First-principles data

r2SCAN + spin-orbit coupling + Boltzmann transport with a constant mean free path run on hexagonal Sc₅Ge₃ [P6₃/mcm], structure optimized with r2SCAN (remark: the same calculation in r2SCAN missed its lab check) finished: low-field ordinary Hall constant at 295 K for a field applied along the a direction (positive if hole-like) = -5.29 ×10⁻¹⁰ m³/C, initial slope dρ_H/dB of the ordinary Hall resistivity at 295 K for B ∥ c (negative if electron-like) = -8.63 ×10⁻¹⁰ m³/C, orientation-averaged normal Hall coefficient at 295 K (low field, negative for n-type conduction) = -6.40 ×10⁻¹⁰ m³/C
LAK + Boltzmann transport with a constant relaxation time run on B2 YAu [Pm-3m], r2SCAN structure (remark: the same calculation in r2SCAN missed its lab check on Hall coefficients for a constant mean free path) finished: ordinary Hall effect (OHE) coefficient at 295 K (weak field, negative for electrons) = 0.380 ×10⁻¹⁰ m³/C
LAK + Boltzmann transport with a constant mean free path run on L21 Cu₂HfAl, structure optimized with r2SCAN (remark: the same calculation in r2SCAN missed its lab check) finished: ordinary Hall effect (OHE) coefficient at 295 K (weak field, negative for electrons) = -2.17 ×10⁻¹⁰ m³/C
LAK + Boltzmann transport with a constant mean free path run on LaBi [Fm-3m], r2SCAN structure (remark: the same calculation in r2SCAN missed its lab check; without dispersion, so weakly bound layers or chains may lie too far apart; its Fermi surface is small, so slight doping could change this greatly; the mean Hall coefficient's sign depends on the scattering that is assumed) finished: ordinary Hall effect (OHE) coefficient at 295 K (weak field, negative for electrons) = -35.9 ×10⁻¹⁰ m³/C
HSE06 + Boltzmann transport with a constant mean free path run on dhcp La [P6₃/mmc], structure optimized with r2SCAN (remark: the same calculation in r2SCAN missed its lab check; the structure isn't fully relaxed; the lattice has imaginary phonons at 295 K in one or more functionals) finished: low-field ordinary Hall constant at 295 K for a field applied along the a direction (positive if hole-like) = -1.34 ×10⁻¹⁰ m³/C, initial slope dρ_H/dB of the ordinary Hall resistivity at 295 K for B ∥ c (negative if electron-like) = -1.96 ×10⁻¹⁰ m³/C, orientation-averaged normal Hall coefficient at 295 K (low field, negative for n-type conduction) = -1.55 ×10⁻¹⁰ m³/C
r2SCAN + Boltzmann transport with a constant relaxation time run on SrHg3 [P63/mmc], r2SCAN structure (remark: this method missed its lab check on Hall coefficients for a constant mean free path; a component's sign depends on the scattering that is assumed) finished: low-field ordinary Hall constant at 295 K for a field applied along the a direction (positive if hole-like) = -2.88 ×10⁻¹⁰ m³/C, initial slope dρ_H/dB of the ordinary Hall resistivity at 295 K for B ∥ c (negative if electron-like) = -0.101 ×10⁻¹⁰ m³/C, orientation-averaged normal Hall coefficient at 295 K (low field, negative for n-type conduction) = -1.95 ×10⁻¹⁰ m³/C
PBEsol + Boltzmann transport with a constant relaxation time run on LaRh3Si2 [P6/mmm], r2SCAN structure (remark: the same calculation in r2SCAN missed its lab check on Hall coefficients for a constant mean free path; so anisotropic that a polycrystal's value can lie far from the mean) finished: low-field ordinary Hall constant at 295 K for a field applied along the a direction (positive if hole-like) = 0.885 ×10⁻¹⁰ m³/C, initial slope dρ_H/dB of the ordinary Hall resistivity at 295 K for B ∥ c (negative if electron-like) = -7.97 ×10⁻¹⁰ m³/C, orientation-averaged normal Hall coefficient at 295 K (low field, negative for n-type conduction) = -2.07 ×10⁻¹⁰ m³/C
r2SCAN + spin-orbit coupling + Boltzmann transport with a constant mean free path run on LaAuGe [P63mc], r2SCAN structure (remark: the same calculation in r2SCAN missed its lab check; the mean Hall coefficient's sign depends on the scattering that is assumed; so anisotropic that a polycrystal's value can lie far from the mean) finished: low-field ordinary Hall constant at 295 K for a field applied along the a direction (positive if hole-like) = -14.8 ×10⁻¹⁰ m³/C, initial slope dρ_H/dB of the ordinary Hall resistivity at 295 K for B ∥ c (negative if electron-like) = -3.94 ×10⁻¹⁰ m³/C, orientation-averaged normal Hall coefficient at 295 K (low field, negative for n-type conduction) = -11.2 ×10⁻¹⁰ m³/C